Computed values

Task: estimate the PBEsol result for Fe4ZnSi3 (Im-3m).
Answer: density 7.40 g/cm³, energy above competing phases 71 meV/atom and states at Fermi level 0.67 per eV per atom

Task: estimate the r2SCAN result for LiSc2Cr3O6(CO3)2 (P-1).
Answer: density 3.73 g/cm³, energy above competing phases 37 meV/atom and cohesive energy 5.95 eV/atom